DFT results

Calculations on an added S atom (bonded to 1 Si at 2.00 Å; 2.7 Å into the amorphous SiO2 from the interface) at a Si dangling bond (backed by three O) with added S (charge -1; 2.9 Å into the amorphous SiO2 from the interface) in a stack of SiO₂ on (001) silicon with PBEsol ΔSCF on HSE06 geometries (remark: atoms' shifts narrowly missed their lab check; one small model of the interface) yield a S 2p3/2 BE (vs. Si VBM, calibrated to one measured peak) of 159.72 eV.
With optB88-vdW//rev-vdW-DF2, we obtain for the conversion of surface-bound SiCl₃N(C(CH₃)(NCH(CH₃)₂))(CH(CH₃)₂) to surface-bound SiCl₂N(C(CH₃)(NCH(CH₃)₂))(CH(CH₃)₂) plus one chlorine adatom on the cobalt/silicon-terminated (110) face of CoSi₂ (remark: the same calculation in rev-vdW-DF2 missed its lab check; a lower, chelated state may have been missed) an activation barrier relative to the adsorbed reactant of 0.71 eV.
Calculations on the complex formed by a substitutional titanium impurity at the aluminum site and a substitutional oxygen impurity at the nitrogen site in aluminum nitride (charge 0, spin 1, about Cs symmetry, nucleus: Ti with 3 N at 2.06 to 2.14 Å and 1 O at 2.16 Å, part of the defect and with the most spin) with DD-PBE0 on HSE06 geometries (remark: transition-metal guests' couplings missed their lab check; the orbital term is left out, and may be large) yield an axial component of the ⁴⁷Ti hyperfine tensor, (A∥ − a_iso)/2 of -2.70 MHz.
Calculations on an O atom (bonded to 1 In and 3 Zn; 2.85 Å from the defect) at interstitial H (charge -1; as H on metal; nearest metals Zn at 1.7 Å, Zn at 1.7 Å, Zn at 1.7 Å, Zn at 3.3 Å and Zn at 3.4 Å) in a-In-Zn-O (cation ratio In:Zn = 1:5) with r2SCAN (remark: not checked against measurements; a learned potential made the glass; usually not the lowest form at this charge; without the cell's charged background, about 0.2 eV higher per unit of positive charge; with the core hole its sign may differ) yield an initial-state chemical shift of the O 1s binding energy from its mean in the defect-free film of -0.36 eV and an initial-state oxygen 1s core-electron binding energy minus that of the same atom without the defect of -0.05 eV.
With HISS, we obtain for an As dangling bond (backed by two Ga and one Al) near the interface of Al2O3 on As-terminated GaAs(001) (1.0 Å into the GaAs from interface 2, the lower As-terminated (001) face of GaAs against Al2O3, total charge 0, reaction: As-H → bare As + H on a nearby anion) (remark: one path at one site in one model; not checked against measurements) an energy of the initial state relative to the neutral passivated site alone of 0.01 eV, an energy of the transition state relative to the neutral passivated site alone of 2.06 eV and an energy of the final state relative to the neutral passivated site alone of 1.38 eV.
Calculations on the reaction Zr(CH3CH(CH2)CH3)Cl3* → Zr(CH3C(CH2)CH3)Cl3* + H* on Al-terminated D023-ZrAl3(110) with rev-vdW-DF2 (remark: the barrier may be too low, as DFT didn't follow the whole path) yield a TS C···H distance (bond cleavage) of 1.50 angstrom, a magnitude of the TS imaginary frequency with the slab atoms held fixed of 563 1/cm, a total net Bader charge of the adsorbed species in the TS geometry of -1.27 e and an E_ZPE(TS) − E_ZPE(IS) of -0.13 eV.
Calculations on a substitutional aluminum impurity at the nickel site in trinickel silicide (Pm3̄m) (rich limits set by the pure elements or spontaneous vacancies, ignoring other compounds) with RPBE on r2SCAN geometries (remark: not checked against measurements) yield a solution energy of Al under Ni-rich conditions, relative to bulk Al of -0.45 eV and a solution energy of Al under Si-rich conditions, relative to bulk Al of -1.01 eV.
With r2SCAN+rVV10//rev-vdW-DF2, we obtain for C2H6 adsorbed on Rh(100) (remark: the same calculation in rev-vdW-DF2 missed its lab check) an energy of adsorption (negative = exothermic) of -0.42 eV and a formation energy ΔEf with respect to gaseous CH₄ and H₂ of 0.38 eV.
Calculations on the complex formed by a copper interstitial and a substitutional carbon impurity at the oxygen site in α-alumina (charge +1, spin 1, about C1 symmetry) with PBEsol on HSE06 geometries yield a net spin magnetization summed over all Al sites of 0.15 electrons, a net spin magnetization summed over all C sites of 0.89 electrons, a net spin magnetization summed over all Cu sites of 0.47 electrons and a net spin magnetization summed over all O sites of 0.48 electrons.
Calculations on an O atom (bonded to 1 In and 2 Ga at 1.88 to 2.23 Å) in amorphous oxide with a metal composition of In:Ga:Zn = 2:3:1 (defect-free, quenched sample 8) with HSE06 on r2SCAN geometries (remark: such values missed their lab check; a learned potential made the glass) yield a C_Q(¹⁷O) of 5.06 MHz.
Calculations on an In atom (bonded to 6 O; 3.68 Å from the defect) at an O vacancy holding two H (charge 0; as two H on metals; the missing O was bonded to 3 In and 1 Ga; nearest metals In at 2.1 Å, Ga at 2.2 Å, In at 2.4 Å, In at 2.4 Å and Ga at 3.7 Å) in amorphous oxide with a metal composition of In:Ga:Zn = 3:2:1 with r2SCAN (remark: such values missed their lab check, which had only other elements; a learned potential made the glass) yield a quadrupole coupling constant C_Q of ¹¹⁵In of -164 MHz and a quadrupolar asymmetry of 0.86.
With HISS + one-dimensional multiphonon theory with HSE06 coupling, we obtain for the complex formed by a hydrogen interstitial and a substitutional aluminum impurity at the gallium site in gallium nitride (net spin 1 μB at charge 0 and 0 μB at charge -1) (remark: one charge is never the lowest (negative U); the pair isn't bound at some charges; such values missed their lab check badly, and real capture can be far faster) a direct NMP electron capture cross section, 300 K, charge state 0 of 1.8e-14 cm².
Calculations on acid hydrolysis of the Ge–O bond in Ge(OH)₃-OSiH₃ (a cluster model of SiGe oxide) with aqueous H₃O⁺ (6 further explicit waters, etchant at 1 mol/L, associative path) with PBE0-D3(BJ)/SMD//B3LYP-D4 (remark: this method missed its lab check; the change with temperature is unreliable; probably too high, as the hydronium must stay beside the bond) yield a decadic logarithm of the Eyring–Polanyi rate per bond in s⁻¹ at 80 °C with etchant at 1 mol dm⁻³ of 3.9 and a decadic logarithm of the Eyring–Polanyi rate per bond in s⁻¹ at 160 °C with etchant at 1 mol dm⁻³ of 3.5.
Calculations on brittle cleavage parallel to the (112̄0) crystallographic plane of zirconium (P6₃/mmc) (cut between atomic planes 1.62 Å apart) with r2SCAN (remark: r2SCAN probably overstates the clean faces' magnetism) yield a cohesive stress at a rigid separation of 1.4 Å of 14.4 GPa, a cohesive stress at a rigid separation of 1.9 Å of 10.4 GPa, a cohesive stress at a rigid separation of 2.6 Å of 6.04 GPa and a cohesive stress at a rigid separation of 3.6 Å of 2.35 GPa.
With r2SCAN-D4/SMD//B3LYP-D4, we obtain for the Si-H bond cleavage of cluster Si(GeH₃)₃-H (SiGe model) by HF₂⁻(aq) with NH₄⁺(aq) (3 further explicit waters, etchant at 1 mol/L, its parts already together, associative path) (remark: this method missed its lab check) a ΔG‡(25 °C, largest rise from reactants or any earlier minimum) of 79.3 kJ/mol and a log10 of the reaction rate per bond in 1/s from the Eyring equation at 25 °C with the preassociated etchant complex at 1 M of -1.1.
Calculations on an O atom (bonded to 2 In and 1 Ga; 3.57 Å from the defect) at an O vacancy (charge +2; the missing O was bonded to 3 In and 1 Ga; nearest metals In at 1.9 Å, In at 2.2 Å, Ga at 2.4 Å, In at 2.6 Å and In at 3.3 Å) in a-In-Ga-O (cation ratio In:Ga = 3:1) with HSE06 on r2SCAN geometries (remark: such values missed their lab check; a learned potential made the glass) yield a C_Q(¹⁷O) of 4.15 MHz.